Simulation summary

According to TASK, a regular O atom (as a self-trapping site) near the interface of amorphous Al2O3 on amorphous InGaZn4O7 (d = 5.6 Å from interface 1 into a-InGaZn4O7, first shell 1 In / 2 Zn) (remark: one site in one model; one charge is only metastable; the glass itself may hold the carrier; the same calculation in HSE06 missed its lab check) has a thermodynamic transition level ε(+1/0) relative to the valence band maximum of amorphous InGaZn4O7 of -0.11 eV.
At the TASK level, Ga interstitial near the amorphous HfO2/amorphous InGaZn4O7 interface (0.1 Å deep in the amorphous HfO2 measured from interface #2, number of O bonds 5 for charge +3 e and 5 for charge +1 e) (remark: one site in one model; a metastable level in HSE06; the same calculation in HSE06 missed its lab check) shows a thermodynamic transition level ε(+2/+1) relative to the valence band maximum of amorphous InGaZn4O7 of 1.41 eV.